Calculated properties

- CrTa2F12 in P-1: HSE06 hybrid DFT calculated monolayer bandgap E_g 3.66 eV
- V4SiSb2 in I4/mcm, (101) face, top layer V, then Sb: r2SCAN meta-GGA E_surf 1.47 J m-2
- Fe2Si in P-3m1, In at infinite dilution: r2SCAN meta-GGA (remark: it replaces Si; with a chemical potential of -0.39 eV for the replaced atom) solution energy relative to the elemental solute 2.61 eV
- ZnBeSe2 in P-4m2, (001) face, top layer a half-occupied layer of Zn, then Se, from the bulk band edges: r2SCAN meta-GGA E_vac − E_VBM 5.40 eV
- AgMg2InS4 in I-42m, nitrogen-on-sulfur substitution (N_S): r²SCAN with HSE06 band edges (0/-) level relative to the valence band maximum 1.10 eV, (0/-) level's depth below the conduction band minimum 1.72 eV
- zinc-blende InP, oxygen-on-phosphorus substitution next to a sulfur-on-phosphorus substitution (O_P–S_P): HSE06 hybrid DFT (remark: the host may rearrange around O_P–S_P(0)) binding energy of the complex (energy released on pairing) for O_P (q = 0) + S_P (q = +1) + e⁻ → (O_P–S_P) (q = 0) 0.52 eV
- InGaZnO4 in P2/m, Zn on Ga's site next to a vacancy of In, an ordered alloy: HSE06 hybrid DFT (remark: Zn_Ga–v_In can rearrange into a lower defect) spin magnetic moment in the -3 charge state 1 Bohr magnetons
- CsErCdTe3 in Cmcm, cadmium vacancy (V_Cd), defect formation energy minimized over growth conditions: r²SCAN+rVV10 with HSE06 band edges formation energy ΔE_f with the Fermi level at the center of the bandgap 0.17 eV
- HfTi2Pt4Sb4 in I-42m, (101) face, top layer Pt, then Sb: r2SCAN meta-GGA E_vac − E_F 4.39 eV
- Zr6In2N in Fm-3m, (100) surface, ending in Zr2In2 over Zr4N and, on the other side, ending in Zr4N over Zr2In2: r2SCAN meta-GGA mean specific surface energy 1.56 J m-2, half the trace of the mean surface stress tensor (tensile positive) 2.3 N/m
- Na2BeB2O5 in C2/c, N on O's site, site 4e at 0 0.43 0.25: HSE06 hybrid DFT (3+/+) level relative to the valence band maximum 0.08 eV, (3+/+) level's depth below the conduction band minimum 6.69 eV, (+/0) level relative to the valence band maximum 1.05 eV, (+/0) level's depth below the conduction band minimum 5.71 eV, (0/-) level relative to the valence band maximum 3.24 eV, (0/-) level's depth below the conduction band minimum 3.52 eV
- LaNb3O9 in P2_1/m, (001) face, top layer 2 O, then La, from the bulk band edges: r2SCAN meta-GGA electron affinity 3.51 eV
- YFe2Ge2 in I4/mmm, (101) surface, ending in Fe over Ge: r2SCAN meta-GGA E_vac − E_F 4.45 eV
- brannerite-type CdV2O6 in C2/m, In on Cd's site: r²SCAN with HSE06 band edges (remark: further charges may be stable) (+/0) level relative to the valence band maximum 2.92 eV, (+/0) level's depth below the conduction band minimum 0.77 eV
- alpha-Ga2O3, tin-on-gallium substitution (Sn_Ga): HSE06 hybrid DFT (remark: further charges may be stable) (+/0) level relative to the valence band maximum 4.60 eV, (+/0) level's depth below the conduction band minimum 0.02 eV [experimental value: Ga2O3 (β, C2/m): defect level below the conduction band 10 meV, or 0.01 eV (for Sn, donor, activation energy)]
- Cu2GaAl3 in P-4m2, (100) face, top layer a half-occupied layer of CuGaAl, then CuAl2: r2SCAN meta-GGA mean tensile surface stress (τ_11 + τ_22)/2 0.3 N/m